Computed values

According to PBEsol, K$_{2}$TeAt$_{6}$ (I4/m, tetragonal) has a Voigt–Reuss–Hill shear modulus of 4.78 GPa, a Hill-averaged Young's modulus of 12.96 GPa, a C11 of 25.60 GPa, a C12 of 8.44 GPa and a C13 of 10.44 GPa.